First-principles data

We ran PBE+D3(BJ) on a nanosheet of ordered TiCl<sub>1.5</sub>Br<sub>1.5</sub> [R3] (2 monolayers) (remark: doubtful) and found that its work function Φ is 5.19 eV. We ran GGA-PBEsol on a slab cut parallel to the (100) plane of PtMo (t<sub>film</sub> ≈ 9 Å, surface ∥ parent {0001}_hex, Ni replacing the outermost Mo) and found that its work function Φ is 4.95 eV. We ran RPBE on alpha-Ta<sub>2</sub>C(10-10) surface (d<sub>slab</sub> = 13.4 Å) and found that its work function Φ is 3.52 eV. When Ti<sub>2</sub>Zr(11-20) surface [P-6m2] (d<sub>slab</sub> = 4.7 Å) is calculated with r²SCAN, the work function Φ is 3.45 eV.